{"compound": "zinc blende SiGe", "space_group": "F-43m", "system": "complex of a H interstitial defect and a H interstitial defect (H(i)–H(i)), an ordered alloy, charge 0, C2v symmetry, local vibrational mode: the 3rd highest of 4, mainly a rattling of the whole H2 molecule", "method": "RPBE at r2SCAN's lattice", "harmonic wavenumber (64-site cell, one k-point) [cm-1]": 707}
{"compound": "Ru(0001) (clean)", "system": "band of the Ru-N stretch of NH2 bonded to N and Ru (mixed with the skeletal bend at NH bonded to N and two Ru; one mode per cell) at the reacting site after the step N2H4 → NHNH2* + H* (N2H4 dissociates at a bond to H), 1.0 nm² surface cell", "method": "r2SCAN+rVV10", "remark": "such values missed their lab check in r2SCAN+rVV10; the product may have lower forms", "harmonic wavenumber [cm-1]": 412, "harmonic wavenumber with D in place of H [cm-1]": 383}
{"compound": "NH2/NH-terminated β-Si3N4(0001) (6.0 NH2 nm⁻², 6.0 NH nm⁻²)", "system": "band of the N-H stretch of weakly hydrogen-bonded NH bonded to two Si (mixed with the antisymmetric N-H stretch of NH2 bonded to Hf and Si; one mode per cell) at the reacting site after the step N-H* + Hf(NMe2)4 → N-Hf(NMe2)3* + HNMe2, 1.5 nm² surface cell", "method": "r2SCAN+rVV10", "remark": "such values missed their lab check in r2SCAN+rVV10; the product may have lower forms", "harmonic wavenumber [cm-1]": 3520, "harmonic wavenumber with D in place of H [cm-1]": 2573}
{"compound": "amorphous SiO2 with 4.1 OH per nm²", "system": "band of the wag of CH2 bonded to C and N (2 modes per cell) at the reacting site after the step O-H* + O-Hf(NEtMe)3* → (O)2Hf(NEtMe)2* + HNEtMe (earlier: Hf(NEtMe)4 binds at O-H and loses NEtMe as HNEtMe), 1.5 nm² cell", "method": "r2SCAN+rVV10", "remark": "such values missed their lab check in r2SCAN+rVV10; one small patch, and a learned potential made the glass; the product may have lower forms", "harmonic wavenumber (intensity-weighted mean) [cm-1]": 1367}
{"compound": "otherwise H-terminated Si(001)-2×1", "system": "band of the scissor of GeH2 bonded to two Si (one mode per cell) at the reacting site before the step Cl* + H* → HCl(g) (with one atom from each of two neighbouring top atoms that aren't dimerised (SiH-Cl and GeH-H); each site atom also has an outer H), 2.4 nm² surface cell", "method": "rev-vdW-DF2", "harmonic wavenumber [cm-1]": 810}
{"compound": "monoclinic ZrO2", "space_group": "P21/c", "system": "complex of a Hf-on-Zr substitution and a H interstitial defect (Hf(Zr)–H(i)), charge +1, C1 symmetry, local vibrational mode: the highest of 2, mainly a stretch of O-H", "method": "PBEsol at r2SCAN's lattice", "harmonic wavenumber [cm-1]": 3285}
{"compound": "α-Al2O3", "system": "complex of a Ca-on-Al substitution and a H interstitial defect (Ca(Al)–H(i)), charge 0, C1 symmetry, local vibrational mode: the 2nd highest of 2, a bend or wag of H across its bond to O", "method": "HSE06 at r2SCAN's lattice", "harmonic wavenumber [cm-1]": 1206}
{"compound": "H-terminated 4H-SiC(11-20) (apart from the reaction site)", "system": "band of the rock of SiH3 bonded to C (mixed with the motion of the slab's own bonds; the lower in wavenumber of 2 such; one mode per cell) at the reacting site after the step SiH4(g) → SiH3* + H* (at two bonded surface atoms (bare Si and bare C)), 1.1 nm² surface cell", "method": "rev-vdW-DF2", "remark": "the product may have lower forms; less sure, as it couples to atoms that were held", "harmonic wavenumber [cm-1]": 582}
{"compound": "gaseous ZrCl2I", "system": "name: dichloroiodozirconium", "method": "ωB97X-D3(BJ)", "harmonic wavenumber (mode 1 of 6 in ascending order) [cm-1]": 51, "harmonic wavenumber (mode 2 of 6 in ascending order) [cm-1]": 65, "harmonic wavenumber (mode 3 of 6 in ascending order) [cm-1]": 82, "harmonic wavenumber (mode 4 of 6 in ascending order) [cm-1]": 244, "harmonic wavenumber (mode 5 of 6 in ascending order) [cm-1]": 401, "harmonic wavenumber (mode 6 of 6 in ascending order) [cm-1]": 433}
{"compound": "diamond-cubic Ge", "system": "complex of substitutional N and substitutional Si (NGe–SiGe), at the measured lattice, charge 0, Cs symmetry, local vibrational mode: the 2nd highest of 5", "method": "r2SCAN", "harmonic wavenumber [cm-1]": 491, "harmonic wavenumber (64-site cell, one k-point) [cm-1]": 475, "harmonic wavenumber (¹⁵N in place of ¹⁴N at the defect's N) [cm-1]": 477, "harmonic wavenumber (³⁰Si in place of ²⁸Si at the defect's Si) [cm-1]": 489}
{"compound": "hydroxylated m-HfO2(-111) surface (OH coverage: 2.3 nm⁻² terminal, 2.3 nm⁻² bridging)", "system": "band of the rock of CH3 bonded to N (the 3rd highest in wavenumber of 3 such; 2 modes per cell) at the reacting site after the step O-H* + SiMe2(NMe2)2 → O-SiMe2(NMe2)* + HNMe2, 1.3 nm² surface cell", "method": "PBEsol", "remark": "such values missed their lab check in r2SCAN+rVV10; the product may have lower forms", "harmonic wavenumber (intensity-weighted mean) [cm-1]": 1088}
{"compound": "wurtzite ZnO", "system": "complex of a N-on-O substitution and a H interstitial defect (N(O)–H(i)), charge 0, Cs symmetry, local vibrational mode: the 3rd highest of 3, a bend or wag of H across its bond to N", "method": "r2SCAN", "harmonic wavenumber [cm-1]": 770, "harmonic wavenumber (¹⁵N in place of ¹⁴N at the defect's N) [cm-1]": 769}
{"compound": "InGaZnO4", "space_group": "P2/m", "system": "complex of a Mg-on-Zn substitution and a Si-on-Ga substitution (MgZn–SiGa), Ga and Zn ordered in rows, charge +1, C1 symmetry, local vibrational mode: the 2nd highest of 4", "method": "RPBE at r2SCAN's lattice", "remark": "its lab check passed, but had no case like this", "harmonic wavenumber [cm-1]": 836}
{"compound": "2H-MoS2", "space_group": "P63/mmc", "system": "complex of a Cl-on-S substitution and a H interstitial defect (Cl(S)–H(i)), 2H polytype, at the measured lattice, charge 0, Cs symmetry, local vibrational mode: the 2nd highest of 5, a bend or wag of H across its bonds to Mo and Cl", "method": "HSE06", "harmonic wavenumber [cm-1]": 755}
{"compound": "gaseous SnFBr2⁺", "system": "singlet, cation of: dibromofluorotin", "method": "ωB97X-D3(BJ)", "harmonic wavenumber (mode 1 of 6 in ascending order) [cm-1]": 71, "harmonic wavenumber (mode 2 of 6 in ascending order) [cm-1]": 109, "harmonic wavenumber (mode 3 of 6 in ascending order) [cm-1]": 140, "harmonic wavenumber (mode 4 of 6 in ascending order) [cm-1]": 277, "harmonic wavenumber (mode 5 of 6 in ascending order) [cm-1]": 366, "harmonic wavenumber (mode 6 of 6 in ascending order) [cm-1]": 711}
{"compound": "gaseous CrOF2⁺", "system": "doublet, cation of: difluorooxochromium", "method": "ωB97X-D3(BJ)", "harmonic wavenumber (mode 1 of 6 in ascending order) [cm-1]": 181, "harmonic wavenumber (mode 2 of 6 in ascending order) [cm-1]": 270, "harmonic wavenumber (mode 3 of 6 in ascending order) [cm-1]": 304, "harmonic wavenumber (mode 4 of 6 in ascending order) [cm-1]": 837, "harmonic wavenumber (mode 5 of 6 in ascending order) [cm-1]": 900, "harmonic wavenumber (mode 6 of 6 in ascending order) [cm-1]": 1212}
{"compound": "gaseous Nb(OH)", "system": "name: hydroxoniobium", "method": "ωB97X-D3(BJ)", "harmonic wavenumber (mode 1 of 3 in ascending order) [cm-1]": 572, "harmonic wavenumber (mode 2 of 3 in ascending order) [cm-1]": 678, "harmonic wavenumber (mode 3 of 3 in ascending order) [cm-1]": 3854}
{"compound": "clean AlN(10-10)", "system": "band of the bend of NH bonded to three Al (2 modes per cell) at the reacting site after the step N2H4(g) → N2H3* + H* (at two bonded surface atoms (bare Al and bare N)), 1.2 nm² surface cell", "method": "r2SCAN+rVV10", "remark": "the product may have lower forms", "harmonic wavenumber (intensity-weighted mean) [cm-1]": 887, "harmonic wavenumber with D in place of H [cm-1]": 725}
{"compound": "gaseous OsO2", "system": "name: osmium dioxide", "method": "ωB97X-D3(BJ)", "harmonic wavenumber (mode 1 of 3 in ascending order) [cm-1]": 227, "harmonic wavenumber (mode 2 of 3 in ascending order) [cm-1]": 1017, "harmonic wavenumber (mode 3 of 3 in ascending order) [cm-1]": 1085}